First-principles data

## GaAl2(001) surface (space group No. 15), 6.9 Å film
LDA results
remark: doubtful: it includes the strain energy of another functional's geometry
surface energy σ: 0.79 J m⁻²